First-principles data

substitutional In at the Si site 0.6 Å below the Co/Si-terminated CoSi(100) surface, In moves off-site on relaxation
functional: RPBE on rescaled rev-vdW-DF2 geometries
remark: the same calculation in rev-vdW-DF2 missed its lab check on pure metals
segregation energy E_seg with respect to the same type of site at a depth of 4.4 Å (negative if this site is favoured): -1.52 eV